crystal  symmetry  system  theory  remark  result
SnSi9  I-4, #82  -  GLLB-SC  doubtful  electron effective mass m* 0.27 m_0
GaSiTaO6  P4_2nm, #102  P = 7.5 GPa  HSE06@PBE  -  calculated smallest valence-to-conduction band gap at the same k-point 4.414 eV
CaFe2Ga3  Cmcm, #63  -  DFT-PBE  -  a-axis lattice constant 9.858 angstrom; b-axis length 8.162 angstrom; unit-cell edge length c 5.116 angstrom
Zn4NSbBr2  I-4m2, #119  -  PBE+D3  -  atomic volume 20 Å^3/atom